Simulation summary

* B35 CoSn(10-10) on rhombohedral perovskite LaCuO3(01-12): r²SCAN+rVV10 work of separation 3.78 J/m², shortest distance across 1.82 Å, contact potential -2.08 eV
* L12-ordered CuAu3(110) on γ-KNO3(11-20): r²SCAN+rVV10 (remark: this method failed a lab check: work of separation) work of separation 0.42 J/m²